{"compound": "orthorhombic Zn4BeSeTe4", "space_group": "Imm2, #44", "method": "DFT (PBEsol)", "remark": "without LO-TO splitting", "highest zone-center phonon frequency [cm⁻¹]": 467}
{"compound": "BrF5", "space_group": "Cmc21", "method": "r²SCAN+D3(BJ)", "remark": "doubtful: two programs disagree under rVV10", "mean distance to the nearest neighbour [Å]": 1.769}
{"compound": "monoclinic WO3", "space_group": "P21/c", "system": "-3% uniaxial strain along [100]", "method": "DFT (PBEsol)", "energy relative to the unstrained cell [meV/atom]": 0.907, "uniaxial stress, positive in tension [GPa]": -0.888}
{"compound": "Be2CdSSe2", "space_group": "Cmc21", "system": "on the lattice of Be2ZnSSe2", "method": "HSE06 hybrid DFT", "calculated band gap [eV]": 3.85}
{"compound": "monoclinic Zn5MgS5Se", "space_group": "Cm, #8", "method": "MVS", "mean electron effective mass [electron masses]": 0.23}
{"compound": "orthorhombic Rb3KCl4F4", "space_group": "Amm2, #38", "system": "+1.8% shear deformation between [001] and [100]", "method": "HSE06 hybrid DFT", "remark": "without LO-TO splitting", "highest zone-center phonon frequency [cm⁻¹]": 484}
{"compound": "cubic InPdHfLi", "space_group": "F-43m, #216", "method": "SevenNet-l3i5 (machine-learned potential)", "remark": "without LO-TO splitting", "highest zone-center phonon frequency [cm⁻¹]": 333}
{"compound": "cuprite Cu2O", "method": "DFT (PBEsol)", "lowest optical phonon at the zone centre (negative if imaginary) [cm⁻¹]": 67.88}
{"compound": "cubic Mo2TiHf", "space_group": "Fm-3m, #225", "method": "HSE06 hybrid DFT", "density of states within about 0.2 eV of the Fermi level [states/eV per atom]": 1.217, "mean Fermi velocity [10⁵ m/s]": 5.411}
{"compound": "Sn2Ge3Se2Te3", "space_group": "R3m", "method": "PET-OMat-S (machine-learned potential)", "volume [Å³ per atom]": 28.4}
{"compound": "Ba2AgCuAs2", "space_group": "P-6m2", "method": "DFT (PBEsol)", "remark": "without LO-TO splitting", "highest zone-center phonon frequency [cm⁻¹]": 194}
{"compound": "C54-TiSi2", "system": "+2.4% [100] uniaxial strain", "method": "HSEsol", "density of states within about 0.2 eV of the Fermi level [states/eV per atom]": 0.265, "energy relative to the unstrained cell [meV/atom]": 7.471, "uniaxial stress, positive in tension [GPa]": 7.319}